First-principles data

At the PBEsol on r2SCAN+rVV10 geometries level, a freestanding (210)-oriented brookite (Pbca) TiO2 film 4 cation layers thick (indexed in a 9.2 × 5.4 × 5.1 Å basis, double-sided HF adsorption, 4 per side per 73 Å² cell) (remark: not checked against measurements; these methods wrongly put other TiO2 phases below rutile) shows a ΔE vs. bulk rutile (P42/mnm) + free HF at 0 K of -173.4 meV per cation and a parent-crystal energy referenced to the bulk P42/mnm rutile phase of -41.9 meV per cation.